According to hybrid DFT (HSE06), oxygen vacancy in amorphous mixed Ga–Sn oxide, metal ratio Ga:Sn = 1:1 (12 sampled sites that can trap electrons, Fermi level at the conduction band minimum) (remark: a learned potential made the glass; not checked against measurements) has a fraction of sites with stable charge state +2 of 58 % and a fraction of sites with stable charge state 0 of 42 %.
At the DFT (r2SCAN) level, I trapped at a vacancy of Al in RuAl (space group Pm-3m) (I next to 8 Ru and 6 Al, including the vacancy's formation, I taken from I2 gas, removed Al referred to the pure element) (remark: not checked against measurements) shows a heat of solution without zero-point correction of 3.46 eV and a ZPE-corrected solution energy of 3.49 eV.